Formula	Case	Functional	Remark	Result
H<sub>2</sub>O<sub>2</sub> on mono-H-terminated Si(100)-(2×1), both dimer atoms carrying one H each	undissociated, 0.85 molecules/nm²	ωB97M-V//r2SCAN+rVV10	not checked against measurements; at best metastable, as a reacted form is lower in r2SCAN+rVV10	adsorption energy (negative if bound) -0.30 eV
GaMe adsorbed on hydroxylated α-Al2O3(0001), with 15.3 bridging OH per nm²	coverage 0.73 per nm², intact	r2SCAN+rVV10	not checked against measurements	adsorption energy (negative if bound) -0.92 eV
NH<sub>2</sub> on monoclinic HfO<sub>2</sub>(001) after fluorination to 7.6 bridging F per square nanometre	undissociated, 0.95 molecules/nm²	RPBE-D3//r2SCAN+rVV10	not checked against measurements; one of several forms of this termination; the surface is metastable, as it has a lower form	adsorption energy (negative if bound) -1.10 eV
AlMe2(OiPr) adsorbed on Mo(110), with half a layer of O in threefold hollows (2×1)	undissociated, 0.89 molecules/nm²	r2SCAN+rVV10	not checked against measurements; counts from the monomer, though the vapour can be largely dimers; at best metastable, as a reacted form is lower in r2SCAN+rVV10	adsorption energy (negative if bound) -2.54 eV
SiH2(NHtBu)2 adsorbed on α-cristobalite SiO2(101) with 4.9 Si-CH3 per nm²	undissociated, 0.61 molecules/nm²	r2SCAN+rVV10	not checked against measurements	adsorption energy (negative if bound) -0.51 eV
AlMe2Cl adsorbed on a free monolayer of WS2	undissociated, 0.72 molecules/nm²	RPA+rSE@PBEsol//r2SCAN+rVV10	not checked against measurements; counts from the monomer, though the vapour can be largely dimers	adsorption energy (negative if bound) -0.56 eV
SiMe3(NMe2) adsorbed on bare AlN(10-10)	undissociated, 1.08 molecules/nm²	r2SCAN+rVV10	not checked against measurements; at best metastable, as a reacted form is lower in r2SCAN+rVV10	adsorption energy (negative if bound) -1.91 eV
MoO<sub>2</sub>Br<sub>2</sub> on Mo/N-terminated β-Mo<sub>2</sub>N(001)	-	r2SCAN+rVV10//rev-vdW-DF2	the same calculation in rev-vdW-DF2 missed its lab check	adsorption energy (negative if bound) -6.13 eV; formation energy (against Mo(s), HBr(g), H2O(g) and H2(g)) -6.59 eV
AlMe2Cl adsorbed on amorphous Si3N4 with 4.3 F and 4.3 NH per nm²	undissociated, 0.86 molecules/nm²	CCSD(T)-corrected RPA+rSE//r2SCAN+rVV10	not checked against measurements; one small patch, and a learned potential made the glass; counts from the monomer, though the vapour can be largely dimers; the surface is metastable, as it has a lower form	adsorption energy (negative if bound) -1.24 eV
acetone adsorbed on Co(0001), with a full layer of H in fcc hollows	undissociated, 1.19 molecules/nm²	r2SCAN+rVV10	not checked against measurements; at best metastable, as a reacted form is lower in r2SCAN+rVV10	adsorption energy (negative if bound) -0.39 eV
SiMe3(OMe) adsorbed on bare Cu(111)	undissociated, 1.14 molecules/nm²	vdW-DF2	the same calculation in r2SCAN+rVV10 missed its lab check	adsorption energy (negative if bound) -0.45 eV
atomic F adsorbed on fluorinated monoclinic ZrO2(001), with 7.5 bridging F per nm²	adsorbate loading of 0.93 per nm²	rev-vdW-DF2//r2SCAN+rVV10	not checked against measurements	adsorption energy (negative if bound) -2.22 eV; adsorption energy (against half a free F2 molecule) -1.04 eV
SiCl3OC(CH3)(CHC(CH3)(O)) adsorbed on Si-terminated PtSi(011) (axes b < a < c)	-	rev-vdW-DF2	this method missed its lab check; a lower, chelated state may have been missed	adsorption energy (negative if bound) -2.53 eV; formation energy (against CH4(g), H2O(g), SiH4(g), HCl(g) and H2(g)) -0.02 eV
CH<sub>3</sub>-precovered Rh(111) (7.0 CH<sub>3</sub> per nm²) with adsorbed Al(CH<sub>3</sub>)<sub>3</sub>	surface cell area 1.01 nm²	RPBE//rev-vdW-DF2	the same calculation in rev-vdW-DF2 missed its lab check on clean surfaces	adsorption energy (negative if bound) 0.12 eV
H2O adsorbed on a free sheet of graphene	coverage 0.77 per nm², intact	r2SCAN+rVV10	-	adsorption energy (negative if bound) -0.13 eV
SiH<sub>3</sub>I(ads) on the mixed Ni–Si termination of NiSi(010) (unit cell edges b < a < c)	-	r2SCAN+rVV10//rev-vdW-DF2	the same calculation in rev-vdW-DF2 missed its lab check; some starts fell apart, so it may be short-lived	adsorption energy (negative if bound) -1.37 eV; formation energy (against SiH4(g), HI(g) and H2(g)) -2.06 eV
adsorbed Si<sub>2</sub>H<sub>6</sub> on tetragonal MoSi<sub>2</sub>(112) (Si termination, Si precoverage 16.9 nm⁻²)	surface cell area 1.24 nm²	RPBE//rev-vdW-DF2	the same calculation in rev-vdW-DF2 missed its lab check on clean surfaces; the surface itself rearranges; the layer rearranges into a lower form than its reference; the layer has a lower arrangement that the search missed	adsorption energy (negative if bound) 0.27 eV; change in adsorption energy from the clean surface (positive if weaker) 0.07 eV
acetone adsorbed on bare W(110)	coverage 0.88 per nm², intact	rev-vdW-DF2	the same calculation in r2SCAN+rVV10 missed its lab check	adsorption energy (negative if bound) -1.96 eV
HfCp(NMe2)3 adsorbed on bare rutile TiO2(110)	undissociated, 0.87 molecules/nm²	rev-vdW-DF2//r2SCAN+rVV10	not checked against measurements; depends on the slab's thickness; at best metastable, as a reacted form is lower in r2SCAN+rVV10	adsorption energy (negative if bound) -0.98 eV
Al(CH<sub>3</sub>)<sub>2</sub>F on Al-terminated Al<sub>3</sub>Ta(110)	-	r2SCAN+rVV10//rev-vdW-DF2	the same calculation in rev-vdW-DF2 missed its lab check	adsorption energy (negative if bound) -1.83 eV; formation energy (against Al(s), CH4(g), HF(g) and H2(g)) -1.82 eV
H<sub>2</sub>O on Ge(100)(2×1) with a single OH and a single H on each dimer, the OH groups aligned on one side of the row	undissociated, 0.78 molecules/nm²	ωB97M-V//r2SCAN+rVV10	not checked against measurements	adsorption energy (negative if bound) -0.67 eV
H2 adsorbed on Ru(0001) precovered with 1.9 dmbd per nm²	1.59 nm² cell, dmbd: 2,3-dimethylbutadiene	RPBE//rev-vdW-DF2	the same calculation in rev-vdW-DF2 missed its lab check on clean surfaces; an adsorbed state may be short-lived	adsorption energy (negative if bound) -0.15 eV
RuO<sub>4</sub> on 2×1-reconstructed Si<sub>0.5</sub>Ge<sub>0.5</sub>(100) with both atoms of each dimer capped by one H	undissociated, 0.82 molecules/nm²	HSE06-D3//r2SCAN+rVV10	not checked against measurements; the gap nearly closes, so it's sensitive to the cell and method; one random arrangement of the alloy; at best metastable, as a reacted form is lower in r2SCAN+rVV10; a bond of the surface opens	adsorption energy (negative if bound) -4.02 eV
CH<sub>3</sub>Br on Si-terminated TaSi<sub>2</sub>(10-12)	-	r2SCAN+rVV10//rev-vdW-DF2	the same calculation in rev-vdW-DF2 missed its lab check	adsorption energy (negative if bound) -0.48 eV; formation energy (against CH4(g), HBr(g) and H2(g)) 0.36 eV